{"compound": "gaseous PH(NMe2)⁺", "system": "singlet, cation of: (dimethylamido)hydridophosphorus", "method": "ωB97X-D3(BJ)", "distance between the central P atom and a coordinating H atom [angstrom]": 1.419, "P–N distance [angstrom]": 1.597, "hydrogen–phosphorus–nitrogen angle [°]": 97}